Simulation summary

[r2SCAN] ordered MgS0.5Se0.5 (space group No. 160): density = 2.712 g/cm^3, mean nearest-neighbour distance = 2.483 Å, lattice parameter a = 4.111 Å, c-axis length = 40.07 Å, mean distance d_avg of the 4 nearest atoms from the Mg site = 2.514 Å
[PBE] CdZn5O6 (space group No. 157): density = 5.660 g/cm^3, mean nearest-neighbour distance = 2.016 Å, lattice parameter a = 5.802 Å, c-axis length = 5.388 Å, mean distance d_avg of the 4 nearest atoms from the Cd site = 2.222 Å
[LDA] Sr3HfTi2O9 (space group No. 164): density = 6.222 g/cm^3, mean nearest-neighbour distance = 2.096 Å, lattice parameter a = 5.550 Å, c-axis length = 6.816 Å, mean distance d_avg of the 6 nearest atoms from the Hf site = 2.028 Å
[PBEsol] CsCl-type cesium bromide, (110) biaxial strain, ε = +1.2%: density = 4.543 g/cm^3, mean nearest-neighbour distance = 3.672 Å, shortest Br–X distance (X in the first shell) = 3.672 Å, longest center-to-vertex distance in the Br coordination polyhedron = 3.722 Å, ε⊥ (normal to the (110) plane) = -0.837 %; vs experiment: unstrained CsBr (Pm-3m): density = 4.456 g/cm³ (single crystal, 298 K)
[PBE] α-tungsten: density = 18.96 g/cm^3, mean nearest-neighbour distance = 2.755 Å, lattice parameter a = 3.182 Å, mean distance d_avg of the 8 nearest atoms from the W site = 2.755 Å; vs experiment: density = 19.3 g/cm³ (cubic), a = 3.16 Å (bcc, 298 K)
[PBEsol] Mg3Cd5O8 (space group Pm): density = 5.463 g/cm^3, mean nearest-neighbour distance = 2.067 Å, lattice parameter a = 8.210 Å, b lattice parameter = 3.451 Å, c-axis length = 8.216 Å, angle β between the conventional lattice vectors a and c = 94.93 °
[PBEsol] ordered Cu2Ge0.5Si0.5O4 (space group No. 82): density = 4.984 g/cm^3, mean nearest-neighbour distance = 1.771 Å, lattice parameter a = 6.995 Å, c-axis length = 6.577 Å, mean distance d_avg of the 4 nearest atoms from the Cu site = 1.934 Å
[r2SCAN] TiCrCN (space group No. 160) (remark: not the ground state): density = 5.545 g/cm^3, mean nearest-neighbour distance = 2.083 Å, lattice parameter a = 3.014 Å, c-axis length = 14.38 Å, mean distance d_avg of the 6 nearest atoms from the Cr site = 2.104 Å
[rev-vdW-DF2] InBNP (space group P-6m2): density = 4.018 g/cm^3, mean nearest-neighbour distance = 2.322 Å, lattice parameter a = 4.022 Å, c-axis length = 5.034 Å, mean distance d_avg of the 3 nearest atoms from the In site = 2.322 Å
[PBEsol] Ge3S2Se (space group No. 164): density = 5.056 g/cm^3, mean nearest-neighbour distance = 2.691 Å, lattice parameter a = 3.826 Å, c-axis length = 9.351 Å, mean distance d_avg of the 6 nearest atoms from the Ge site = 2.704 Å
[r2SCAN] LuTe2 (space group No. 129): density = 8.437 g/cm^3, mean nearest-neighbour distance = 3.108 Å, lattice parameter a = 4.410 Å, c-axis length = 8.708 Å, average distance from the Te site to its first coordination shell = 3.189 Å; vs experiment: a = 4.222, c = 8.807 Å (Cu2Sb type)
[PBE] Co2PtRh (space group Cmmm): density = 13.15 g/cm^3, mean nearest-neighbour distance = 2.635 Å, lattice parameter a = 5.361 Å, b lattice parameter = 7.330 Å, c-axis length = 2.673 Å, mean distance d_avg of the 12 nearest atoms from the Rh site = 2.649 Å
[r2SCAN] CsCl-type AgCd: density = 9.786 g/cm^3, mean nearest-neighbour distance = 2.896 Å, lattice parameter a = 3.344 Å, mean distance d_avg of the 8 nearest atoms from the Ag site = 2.896 Å; vs experiment: a = 3.32 Å (CsCl type)
[PBEsol] HfWO4 (space group No. 65): density = 9.975 g/cm^3, mean nearest-neighbour distance = 2.025 Å, lattice parameter a = 6.768 Å, b lattice parameter = 6.941 Å, c-axis length = 3.022 Å, mean distance d_avg of the 6 nearest atoms from the W site = 2.034 Å
[PBE] LiAgGa2 (space group No. 225): density = 6.298 g/cm^3, mean nearest-neighbour distance = 2.792 Å, lattice parameter a = 6.448 Å, mean distance d_avg of the 8 nearest atoms from the Ag site = 2.792 Å
[PBE] ordered Hf0.25Zr0.75Se2 (space group No. 47): density = 6.358 g/cm^3, mean nearest-neighbour distance = 2.789 Å, lattice parameter a = 4.935 Å, b lattice parameter = 6.649 Å, c-axis length = 8.628 Å, mean distance d_avg of the 4 nearest atoms from the Se site = 2.854 Å
[PBE] RbAu3S2 (space group No. 12): density = 6.837 g/cm^3, mean nearest-neighbour distance = 2.525 Å, lattice parameter a = 20.57 Å, b lattice parameter = 4.484 Å, c-axis length = 8.578 Å, angle β between the conventional lattice vectors a and c = 114.6 °
[r2SCAN] ordered SnS0.5Se0.25Te0.25 (space group No. 12): density = 5.725 g/cm^3, mean nearest-neighbour distance = 2.919 Å, lattice parameter a = 14.09 Å, b lattice parameter = 4.250 Å, c-axis length = 7.322 Å, angle β between the conventional lattice vectors a and c = 99.52 °
[LDA] YLuGaN3 (space group P3m1): density = 8.728 g/cm^3, mean nearest-neighbour distance = 2.258 Å, lattice parameter a = 3.268 Å, c-axis length = 7.725 Å, mean distance d_avg of the 6 nearest atoms from the Lu site = 2.303 Å
[PBEsol] RuMoP (space group No. 189): density = 9.417 g/cm^3, mean nearest-neighbour distance = 2.404 Å, lattice parameter a = 7.067 Å, c-axis length = 2.788 Å, mean distance d_avg of the 11 nearest atoms from the Ru site = 2.700 Å
[PBEsol] tungsten triselenide (space group No. 191): density = 5.494 g/cm^3, mean nearest-neighbour distance = 2.451 Å, lattice parameter a = 9.498 Å, c-axis length = 4.884 Å, mean distance d_avg of the 2 nearest atoms from the Se site = 2.454 Å
[PBEsol] NiGeS2 (space group No. 164): density = 5.318 g/cm^3, mean nearest-neighbour distance = 2.420 Å, lattice parameter a = 3.442 Å, c-axis length = 5.948 Å, mean distance d_avg of the 8 nearest atoms from the Ge site = 2.712 Å
[PBE] LiBiZr2O6 (space group P4/mmm): density = 5.818 g/cm^3, mean nearest-neighbour distance = 2.225 Å, lattice parameter a = 4.114 Å, c-axis length = 8.337 Å, mean distance d_avg of the 12 nearest atoms from the Bi site = 2.804 Å
[PBE] ordered Cd0.5Mg0.5Te (space group No. 156): density = 4.601 g/cm^3, mean nearest-neighbour distance = 2.834 Å, lattice parameter a = 4.643 Å, c-axis length = 7.577 Å, mean distance d_avg of the 4 nearest atoms from the Mg site = 2.825 Å